Crystal, Space group, Case, Theory, Calculated band gap [eV]
Au1 Cu1 Sn2, R3, -1% equibiaxial strain in (0001), PBE, 0.00